Simulation summary

the gas-phase abstraction Ir(MeCp)(cod) + OH → Ir(cyclo[CH2CH2CHCHCH2CHCHCH])(MeCp) + H2O, cod: 1,5-cyclooctadiene by r2SCAN-D4//ωB97X-D3(BJ) (remark: the same calculation in ωB97M-V missed its lab check on transition metals' reaction enthalpies) => ΔH_rxn at 298 K -118.1 kJ mol⁻¹
the gas-phase protolysis MoO2I2 + HCOOH → MoO2(HCOO)I + HI by ωB97X-D3(BJ) => entropy change of the reaction at 298 K and 1 bar -21.5 J/(mol K), ZPE correction to ΔH_rxn -13.3 kJ mol⁻¹